{"formula": "rhombohedral ordered Cd0.5Hg0.5Te(11-20) slab", "sg": "R3m, #160", "case": "9.4 Å film", "xc": "HSE06", "ionization energy [eV]": 5.60}
{"formula": "Hf2ZrSe6", "case": "sheet", "xc": "r²SCAN", "electron affinity [eV]": 5.04}
{"formula": "monoclinic GaAlNP(010) slab", "sg": "Cm, #8", "case": "3.5 Å film", "xc": "WC", "computed smallest direct gap [eV]": 3.038}
{"formula": "monoclinic ordered Mg0.8Zn0.2O(100) slab", "sg": "C2/m, #12", "case": "4.3 Å film", "xc": "PBEsol", "ionization energy [eV]": 4.39}